Computed values

orthorhombic ordered In₀.₇₅Al₀.₂₅P (Amm2), under uniaxial strain of +1% in the [010] direction by PET-MAD-S 1.6 (machine-learned potential) -> strain energy per atom 0.662 meV/atom, uniaxial tensile stress (negative in compression) 0.878 GPa